Simulation summary

InGaZnO4 in the amorphous phase, In atom (with a share of the trapped electrons; neighbours O at 2.07, 2.19, 2.33 and 2.43 Å; nearest metal In at 2.92 Å; 2.65 Å from the defect) at interstitial H (charge -1; as a hydroxyl; nearest metals Zn at 2.4 Å, Ga at 2.6 Å, In at 2.6 Å, In at 2.9 Å and Zn at 3.2 Å) by LAK on r2SCAN geometries (remark: such values missed their lab check, which had only other elements; a learned potential made the glass; it may ionize in a larger cell; metals trap two of the electrons, and in HSE06 such forms are almost never as stable as charge +1; includes a lasting rearrangement of the glass) -> quadrupole coupling C_Q of ¹¹⁵In -353 MHz, field-gradient asymmetry η 0.27